Q: What does PET-OMat-S (machine-learned potential) give for the (101) surface of Sc4NbCo5 (P4/mmm) (12.1 Å film)?
A: The surface formation energy is 1.98 J/m2.

Task: estimate the HISS result for the (11-20) surface of Cd2Zn2S3Se (R3m) (10.0 Å film) (remark: doubtful: it includes the strain energy of another functional's geometry).
Answer: surface formation energy 0.42 J/m2

Q: What does PBEsol give for the (001) facet of UB12 (Fm-3m) (3.7 Å thin film)?
A: The surface formation energy is 4.11 J/m2.

Task: estimate the SOGGA result for the (010) facet of MgPtPd4 (Cmmm) (11.6 Å thin film) (remark: doubtful: it includes the strain energy of another functional's geometry).
Answer: surface formation energy 1.96 J/m2

Task: estimate the PBEsol result for the (010) surface of Cr2Fe (Fmmm) (9.7 Å film).
Answer: surface formation energy 3.32 J/m2

Q: What does r2SCAN+rVV10 give for the (100) facet of Ni3Fe (P4/nmm) (6.1 Å thin film) (remark: doubtful: it includes the strain energy of another functional's geometry)?
A: The surface formation energy is 2.83 J/m2.

Task: estimate the r2SCAN result for the (11-20) facet of Ba2PtNi (R3m) (6.5 Å thin film) (remark: doubtful: it includes the strain energy of another functional's geometry).
Answer: surface formation energy 0.63 J/m2

Task: estimate the HSE06 result for the (010) facet of BiAs3Se6 (P2_1/m) (5.7 Å thin film) (remark: doubtful: it includes the strain energy of another functional's geometry).
Answer: surface formation energy 0.27 J/m2

Q: What does PBEsol give for the (101) facet of MgPd5Ag4 (P4/mmm) (12.3 Å thin film)?
A: The surface formation energy is 1.62 J/m2.

Q: What does PET-OMat-S (machine-learned potential) give for the (110) facet of TiTaMo2 (P4mm) (11.1 Å thin film)?
A: The surface formation energy is 2.32 J/m2.

Q: What does r2SCAN give for the (11-20) facet of Hf4AuSnN2 (P-6m2) (4.8 Å thin film)?
A: The surface formation energy is 1.73 J/m2.

Task: estimate the LDA result for the (001) surface of NbGe (P213) (7.6 Å film) (remark: doubtful: it includes the strain energy of another functional's geometry).
Answer: surface formation energy 1.97 J/m2